Computed values

crystal  symmetry  system  functional  remark  result
decomposition of surface-bound BH2OC(CH3)(CHC(CH3)(O)) to adsorbed acetylacetonate and adsorbed BH2 on copper (111)  -  acac: acetylacetonate  rev-vdW-DF2  this method missed its lab check  activation barrier from the adsorbed reactant 0.99 eV; energy of the transition state relative to the gas-phase reactant 0.86 eV
OH on Se's site in free-standing monolayer 2H-MoSe2  -  -  r2SCAN+rVV10  -  most stable charge with Fermi level in mid gap 1 e
auricupride (AuCu3)  -  single-crystalline, (001) top surface, I ∥ [100], specularity parameter p = 0 at all surfaces  r2SCAN + a Boltzmann size-effect model  not checked against measurements; its bulk resistivity comes from a calculation that missed its lab check  thin-film resistivity at 295 K (5 nm thick) 9.14 μΩ cm; thin-film resistivity at 295 K (10 nm thick) 6.66 μΩ cm; thin-film resistivity at 295 K (20 nm thick) 5.05 μΩ cm
amorphous phase of InGaZnO4  -  one H2 molecule  PBE0-D3(BJ) on r2SCAN+rVV10 geometries  not checked against measurements; a learned potential made the glass; for the intact gas, which may also react with the glass; in some cells the energy may include a settling of the glass  solution energy at the lowest site (from the free gas, negative if bound, median over 5 cells) 0.16 eV
gas-phase reaction CF2CCHC(CF2)OH → CF2CCCCF2 + H2O  -  -  ωB97M-V//PBE0-D3(BJ)  this method missed its lab check on main-group barriers  activation enthalpy at 298 K (one step) 336.3 kJ/mol
unimolecular gas-phase decomposition of IrO2(OH)2 to IrO2(OH) + OH  -  -  CCSD(T)//ωB97X-D3(BJ)  not checked against measurements; some of this molecule's thresholds have a large triples correction  bond dissociation energy at 0 K 1.46 eV
amorphous phase of In-Ga-Zn-O with 3:1:1 cation stoichiometry  -  In atom (bonded to 6 O; 3.38 Å from the defect) at interstitial H (charge -1; as H on metal; nearest metals Ga at 1.7 Å, In at 1.8 Å, Zn at 2.7 Å, In at 3.2 Å and In at 3.3 Å)  HSE06 on r2SCAN geometries  such values missed their lab check, which had only other elements; a learned potential made the glass; usually not the lowest form at this charge  quadrupole coupling C_Q of ¹¹⁵In 181 MHz
gaseous SiPh(OMe)2⁻  -  singlet, anion of: dimethoxo(phenyl)silicon  ωB97X-D3(BJ)  -  zero-point energy 4.762 eV
bare (110) face of tungsten  -  reaction MoF6 → MoF5* + F* at a full inhibitor layer of acetylacetone (enol) (bound by Hacac → C5H7O2* + ½ H2; 2.7 per nm²), surface cell area 1.48 nm², p = 10 Pa  transition-state theory on optB88-vdW//r2SCAN+rVV10  not checked against measurements; each molecule is taken to wait as the bound ion; from a constrained structure, not a true saddle; the inhibitors move aside, over an unknown barrier; the rate leaves out the wait in a deeper state, so may be far too fast; the top may be a constrained point on the way into the layer; with estimated vibrations  log10 of the reverse rate constant in s⁻¹ (400 °C) 2.9
Ru in place of one Ir atom 0.7 Å below the stepped Ir(211) surface  -  -  r2SCAN+rVV10 on rescaled rev-vdW-DF2 geometries  the same calculation in rev-vdW-DF2 missed its lab check on pure metals  substitution energy (Ru taken from solid Ru, Ir returned to solid Ir) 0.04 eV; segregation energy (from the like site 4.6 Å deep, negative if this site is favored) 0.23 eV
H atom loss from gaseous AsHF to form AsF  -  -  ωB97M-V//ωB97X-D3(BJ)  not checked against measurements  bond dissociation energy at 0 K 2.79 eV
parallel bilayer of SnSe2 on HfSe2 midway between AbC AbC and AbC BcA stacking  -  bottom-up stacking notation, uppercase anions, strained into a commensurate 1×1 cell  optB86b-vdW  not checked against measurements  electrostatic potential step (vacuum above minus below) -44.5 mV
fluorinated monoclinic HfO2(001), with 7.6 bridging F per nm²  -  recoil ejection of HfF from the surface, kick along the outward normal to the group HfF as a whole with ligands that it shared with its neighbours, which has 4 Hf-O, 1 Hf-F and 1 F-Hf bonds to the surface and whose Hf lies 1.13 Å below the highest atom, 1.06 nm² cell at 0 K, one trajectory after a recoil of 14.26 eV  r2SCAN molecular dynamics  may be off, as the trajectory didn't conserve energy well  rise of the HfF (at 15.18 fs) 0.550 Å; rise of the HfF (at 31.57 fs) 1.07 Å; rise of the HfF (at 49.51 fs) 1.57 Å; rise of the HfF (at 69.26 fs) 2.03 Å; rise of the HfF (at 98.45 fs) 2.52 Å; rise of the HfF (at 137.65 fs) 3.03 Å
gas-phase reaction GeMe3(vinyl) → GeHMe3 + C2H2  -  -  transition-state theory on CCSD(T)//PBE0-D3(BJ)  not checked against measurements  log10 of the high-pressure rate constant in s⁻¹ (200 °C) -27.0; log10 of the high-pressure rate constant in s⁻¹ (300 °C) -19.9; log10 of the high-pressure rate constant in s⁻¹ (400 °C) -14.9
CH2C(CH2)NC(a) → CH2CCH2(a) + CN(a), NiSi(111), Ni/Si termination  -  -  rev-vdW-DF2  -  N-C distance in the transition state (breaking bond) 1.99 Å; magnitude of the transition state's imaginary frequency (rigid slab) 294 cm-1; net Bader charge on the adsorbate in the transition state -1.90 e; zero-point correction to the forward barrier -0.08 eV
[Ni(H2O)6]²⁺ + C3H2O4²⁻ = [Ni(C3H2O4)(H2O)4] + 2 H2O (aqueous)  -  ligand, in any protonation state: malonate  ωB97M-V/C-PCM//B3LYP-D4 with no outer waters  the same calculation in ωB97M-V/SMD missed its lab check  log10 of the binding constant at 25 °C 21.4
amorphous Al2O3 with 7.2 OH per nm²  -  WCl5 adsorbed on a full inhibitor layer of acetylacetone (enol) (bound by Hacac + OH* → C5H7O2* + H2O; 3.6 per nm²), less one molecule per cell,, 1.11 nm² cell  HSE06-D3(BJ)//r2SCAN+rVV10  not checked against measurements; one patch of a glass that a learned potential made; the slab has a lower form  molecular adsorption energy (negative if bound) -1.32 eV
AlN  -  C_i, total magnetic moment 2 μB for q = 0 and 1 μB for q = -1, metastable configuration at q = 0  HSE06  the spin is unsure  mass-weighted displacement ΔQ between the charge states (0/-1) 1.87 amu^½ Å; largest displacement of an atom between the charge states (0/-1) 0.27 Å
wurtzite GaN alloyed with Zn and Ti at 8.33% and 8.33% of the cation sites, respectively  -  (0001) epitaxial film, -2% biaxial strain, alloy modeled by one Ga40Zn4Ti4N48 SQS  r2SCAN  not checked against measurements  longitudinal sound speed along c at open circuit 8.11 km/s
first saddle point along the reaction coordinate for Al–N cleavage by H2PO4⁻ in water (AlN modeled as an Al(OH)2(H2O)-NHAl(OH)2(H2O) cluster)  -  3 further explicit waters, etchant at 1 mol/L, a path on which the metal first binds the new group; at this point: Al-O forms  ωB97M-V/SMD//B3LYP-D4  -  Al-N Wiberg bond order (bond to the leaving group) 0.47; intrinsic atomic orbital charge on the central Al 1.53 e; intrinsic atomic orbital charge on the leaving N -1.06 e; Al-O Wiberg bond order (forming bond) 0.10
the gas-phase dissociative electron attachment e⁻ + MgMe(NH2) → MgMe⁻ + NH2  -  -  ωB97M-V//ωB97X-D3(BJ)  not checked against measurements  thermochemical threshold energy at 0 K 2.80 eV
amorphous TiO2 with 4.1×10¹⁴ OH/cm²  -  reaction [C2H5O]* + MoO2Cl2 → Cl* + [C2H5O]MoO2Cl at a full inhibitor layer of ethanol (bound by EtOH + OH* → C2H5O* + H2O; 4.1 per nm²), less one molecule per cell,, surface cell area 1.46 nm², p = 10 Pa  transition-state theory on r2SCAN+rVV10  not checked against measurements; in the adsorbed product the ligand only bridges to the surface; no saddle was found; one patch of a glass that a learned potential made; the products lie above the transition state; with estimated vibrations  log10 of the net rate per site in s⁻¹, ignoring competing reactions (250 °C) 4.1; log10 of the net rate per site in s⁻¹, ignoring competing reactions (400 °C) 4.1; log10 of the net rate per site in s⁻¹, ignoring competing reactions (550 °C) 4.1
c-BP  -  Cr_i  DD-RSH-CAM  -  distance from the Cr atom to its nearest neighbour, B (charge +2) 2.08 Å; distance from the Cr atom to its nearest neighbour, B (charge +1) 2.08 Å; distance from the Cr atom to its nearest neighbour, B (charge 0) 2.00 Å; distance from the Cr atom to its nearest neighbour, B (charge -1) 2.03 Å
amorphous SiO2 with 4.1 OH per nm²  -  band of the Si-H stretch of SiH bonded to Cl and two O (one mode per cell) at the reacting site after the step O-SiHCl2* + H2O → O-SiHCl(OH)* + HCl (earlier: SiHCl3 binds at O-H and loses Cl as HCl), 1.5 nm² cell  PBEsol  such values missed their lab check in r2SCAN+rVV10; one small patch, and a learned potential made the glass; the product may have lower forms  harmonic wavenumber 2240 cm-1
the reaction C2H5* → CH3CH* + H* on Al-terminated Al3Ti(110)  -  -  r2SCAN+rVV10//rev-vdW-DF2  the same calculation in rev-vdW-DF2 missed its lab check  activation barrier from the adsorbed reactant 1.01 eV
clean Ge(001)-2×1  -  reaction BH3(g) → BH2* + H* (dissociative adsorption; BH2 goes to the B atom and H to the Ge atom) at the two atoms of one dimer (bare Ge and bare B), 2.56 nm² cell  HSE06-D3(BJ)//r2SCAN+rVV10  r2SCAN+rVV10 missed its lab check on barriers; a higher saddle may lie on the way; a lower path may exist; the saddle covers only a later part of the step  activation barrier (from the adsorbed state) 0.56 eV; transition-state energy (relative to the separated reactants) -1.56 eV; reverse barrier 0.12 eV
clean TiN (100) facet  -  reaction AlHMe2 → C2H6Al* + H* (by C-H scission, with the H going to the surface's N; AlHMe2 = hydridodimethylaluminium), surface cell area 1.16 nm², p = 10 Pa  transition-state theory on rev-vdW-DF2//r2SCAN+rVV10  this method missed its lab check on sticking probabilities; with estimated vibrations  log10 of the rate constant of the reaction from the adsorbed state in s⁻¹ (250 °C) -0.8
the gas-phase ion-pair formation e⁻ + SnMe3(SMe) → SnMe3⁺ + SMe⁻ + e⁻  -  -  B2GP-PLYP-D3(BJ)//ωB97X-D3(BJ)  not checked against measurements  thermochemical threshold energy at 0 K 7.66 eV
a-C:H with 36 at.% H (modeled as C96H54)  -  one triplet O2 molecule, at the bottleneck of one cell, 21-membered C ring, centered 1.44 Å from the nearest atom of the unperturbed glass, shortest contact O–H 1.94 Å  r2SCAN on r2SCAN+rVV10 geometries  not checked against measurements; the glass is a bond-switching model; the search can miss sites where the gas takes an electron or reacts  barrier to permeation (highest point of the easiest path through the glass, relative to the free gas) 1.21 eV
tetragonal MoSi2  I4/mmm, No. 139  cleavage along the (112) plane, C11b phase, cleavage between adjacent Si layers, interlayer spacing 0.67 Å  r2SCAN  -  density of broken bonds 48.9 per nm²; longitudinal elastic stiffness along the plane's normal 493 GPa
rhombohedral InGaZnO4 (R3m) with Sn substituting for 25% of the Ga (3.1×10²¹ dopants per cm³)  -  host crystal with unmixed Ga and Zn layers at its undoped r2SCAN lattice constants, regularly spaced neutral dopants, without spin-orbit effects  LAK on r2SCAN geometries  not checked against measurements; the Fermi level is uncertain  Fermi level above the conduction band edge 1.832 eV
bare cubic TaN(100), distorted  -  surface N atom (bonded to Ta, and to 2 Si of the adsorbate; 1.3 Å above the adsorbate-free surface's top heavy atom) beside reacted trisilylamine (split into SiH2 (on N and Ta), 3 × H (on Ta) and H4NSi2 (on N and Ta)), coverage 0.65 per nm²  RPBE ΔSCF on r2SCAN+rVV10 geometries  its lab check passed, but had no case like this; the thin slab distorts; the surface is metastable, as it has a lower form; the slab is probably too thin, so it may be 0.4 eV off; other products may be lower  core-level N 1s binding energy (from the Fermi level, calibrated to one measured line) 396.68 eV; core-level N 1s binding-energy shift (relative to the substrate's own line) -1.77 eV